Q: What does HSE06 hybrid DFT give for the (Ti_Hf + F_O) complex in m-HfO2 (charge 0, spin 1/2, on the O site with 3 Hf at a mean 2.08 Å, about C1 symmetry, nucleus: Hf with 7 O at 2.06 to 2.26 Å, 3.33 Å from the atom with the most spin) (remark: hardly checked against measurements for such a metal; the isotropic part lacks core polarization)?
A: The principal ¹⁷⁷Hf hyperfine value (smallest in size) is 8.12 MHz, the principal ¹⁷⁷Hf hyperfine value (middle in size) is 8.58 MHz and the principal ¹⁷⁷Hf hyperfine value (largest in size) is 9.09 MHz.

Task: estimate the r²SCAN molecular dynamics result for one impact of a neutral 25 eV Ar atom on reconstructed amorphous Al2O3 with F (incident along the normal, aimed at a point 0.1 Å from the highest atom, which is F, on a line that passes 0.07 Å from F 1.3 Å above the top and 0.98 Å from Al at the top, slab at 0 K, depths below the host's highest atom, negative above it) (remark: one trajectory, not a mean; a learned potential made the glass).
Answer: gain in potential energy (at 100.9 fs) 14.77 eV, gain in potential energy (at 142.9 fs) 12.13 eV, gain in potential energy (at 181.9 fs) 10.72 eV, gain in potential energy (at 237.7 fs) 10.17 eV, gain in potential energy (at 264.7 fs) 9.83 eV and gain in potential energy (at 306.7 fs) 8.85 eV

Q: What does HSE06 on r²SCAN geometries give for an O atom (bonded to 1 In, 2 Ga and 1 Zn at 1.87 to 2.25 Å) in a-In–Ga–Zn–O with cation ratio In:Ga:Zn = 1:2:1 (defect-free, quenched sample 6) (remark: such values missed their lab check; a learned potential made the glass)?
A: The quadrupole coupling C_Q of ¹⁷O is 1.64 MHz.

Task: estimate the HSE06 (partly with r²SCAN force constants) + T-matrix result for Ge_Mg in MgO (neutral) (remark: not checked against measurements).
Answer: lowest resonant phonon-scattering frequency (sharp or broad, from the scattering phase shifts) 4.4 THz

Q: What does HSE06 hybrid DFT give for model 3 of the (Si2O)≡Si• dangling bond near the Si(001)/SiO2 interface (0.7 Å into the Si from interface 2, total charge 0, reaction: Si-H + H′2 → Si-H′ + HH′) (remark: one path at one site in one model; this method missed its lab check)?
A: The energy of the initial state relative to the neutral passivated site alone and H2 in the gas is 0.80 eV and the energy of the transition state relative to the neutral passivated site alone and H2 in the gas is 2.24 eV.

Q: What does r2SCAN meta-GGA give for a Ga atom (with a share of the trapped electrons; neighbours O at 1.85, 1.99 and 2.05 Å; nearest metal Zn at 2.36 Å; 2.46 Å from the defect) at interstitial H (charge -1; as a hydroxyl; nearest metals Ga at 2.5 Å, Ga at 2.6 Å, Zn at 2.6 Å, Zn at 2.9 Å and Zn at 3.4 Å) in amorphous GaZnO_x (Ga/Zn = 1/1) (remark: such values missed their lab check; a learned potential made the glass; metals trap two of the electrons; includes a lasting rearrangement of the glass)?
A: The quadrupole coupling C_Q of ⁷¹Ga is -42.1 MHz and the field-gradient asymmetry η is 0.15.

Task: estimate the r²SCAN+rVV10 on rescaled rev-vdW-DF2 geometries result for inward migration of nitrogen at the Co/Si-terminated (100) surface of CoSi (the most weakly bound atom of an adsorbed layer of 5.1 N atoms/nm² (4 per cell), with the others left on the surface, from its most stable site up to 2.15 Å deep to that 2.15 to 4.3 Å deep) (remark: not checked against measurements; the slab may have a lower magnetic state; magnetic, but relaxed without spin; the saddle leads to a state with another adatom moved).
Answer: overall barrier (without zero-point energy) 2.71 eV

Q: What does RPBE//rev-vdW-DF2 give for SiH3CH3 adsorbed on the (111) face of NiSi terminated by both nickel and silicon and already bearing 2.6 silicon adatoms per square nanometer (1.16 nm² cell) (remark: the same calculation in rev-vdW-DF2 missed its lab check on clean surfaces)?
A: The adsorption energy (negative if bound) is 0.14 eV and the change in adsorption energy from the clean surface (positive if weaker) is 0.00 eV.